First-principles data

fluorinated monoclinic HfO2(-111) surface (18.3 F/nm²), surface Hf atom (bonded to 3 O, 4 F and H; 2.2 Å below the adsorbate-free surface's top heavy atom) beside intact adsorbed ZnEt2, areal coverage of 0.76 per square nanometer
functional: r²SCAN+rVV10
remark: the surface is metastable, as it has a lower form; a bond of the surface opens
d_min(Hf–O): 1.96 Å
longest Hf–O bond: 2.25 Å
d_min(Hf–F): 2.03 Å
longest Hf–F bond: 2.37 Å
internuclear distance of the hafnium-hydrogen bond: 2.31 Å

non-polar orthorhombic (Pbcn) Hf0.5Zr0.5O2 with Sc on 6.25% of the cation sites and H on 3.12% of the anion sites, stress-free, one quasi-random Hf15Zr15Sc2O62H2 cell
functional: HSE06 on r²SCAN+rVV10 geometries
remark: not checked against measurements
E_HOMO − E_HOMO(polar Pca2_1 phase), anion-aligned: -0.28 eV
ΔE_CBM vs polar Pca21 phase (anion alignment): 0.07 eV

Y2O3 with an amorphous structure, reaction Y-O + NH3 → Y-NH2 + H-O of one molecule with one Y-O bond, at one 2.12 Å bond chosen for a low-lying TS, where the attacked Y has 5 O neighbors and the leaving O has 4 Y, at 96°, 98° and 160° to the bond
functional: PBE0-D3(BJ) on r²SCAN+rVV10 geometries
remark: barely checked against measurements; a learned potential made the glass; other bonds change too; probably about 0.2 eV too low, to judge by coupled cluster on molecules; the search is unsure in glasses with a metal; next to no barrier is left with zero-point energy; the attacked bond doesn't fully break
activation barrier ΔE‡ referenced to the molecule's most stable precursor state at the bond: 0.06 eV

AlN, Al_i defect, M_tot = 1 μ_B at q = 0, M_tot = 0 μ_B at q = -1, metastable state at q = 0
functional: r²SCAN
offset ΔQ of the potential energy curve minima for charge states 0 and -1: 4.78 amu^½ Å
largest shift in atomic position between the relaxed 0 and -1 charge states: 0.47 Å

SiH3N(CH3)2* → SiH2N(CH3)2* + H* on Ni/Si-terminated NiSi(111) with 1.9 Me-amd per nm², 1.54 nm² cell, Me-amd: N,N'-dimethylacetamidinate
functional: rev-vdW-DF2
remark: this method missed its lab check on clean surfaces' barriers; the layer rearranges into a higher form than its reference, and a lower one may exist; the search may have missed a lower arrangement of the layer
transition-state energy relative to the gas-phase reactant: -0.64 eV

elementary step COH* → CO* + H* on the Si-terminated ZrSi2(021) surface, axes c < a < b
functional: harmonic transition-state theory on r²SCAN+rVV10//rev-vdW-DF2
remark: the same calculation in rev-vdW-DF2 missed its lab check on barriers
log10 k_fwd (s⁻¹) at 200 °C: 7.2
log10 k_fwd (s⁻¹) at 300 °C: 8.1
log10 k_fwd (s⁻¹) at 400 °C: 8.7
log10 of the backward rate constant in site⁻¹ s⁻¹ at 300 °C and unit coverages: -0.2

SiH3CH3* → CH3* + SiH3* on W(110)
functional: r²SCAN+rVV10//rev-vdW-DF2
remark: not checked against measurements
ΔE of reaction with adsorbates at infinite separation: -0.04 eV

reaction Al(CH3)3* → Al(CH3)2* + CH3* on Al-terminated Al3Ta(110) precovered with 8.6 CH3O per nm², slab area 1.4 × 10⁻¹⁴ cm² per cell
functional: harmonic transition-state theory on optB88-vdW//rev-vdW-DF2
remark: the same calculation in rev-vdW-DF2 missed its lab check on clean surfaces' barriers; the surface itself rearranges; the layer rearranges into a higher form than its reference, and a lower one may exist; an adsorbed state may be short-lived; the layer has a lower arrangement that the search missed; the saddle has no imaginary mode on a rigid slab; getting through the layer probably has a higher barrier
log10 of the backward rate constant in site⁻¹ s⁻¹ at 300 °C and unit coverages: -8.3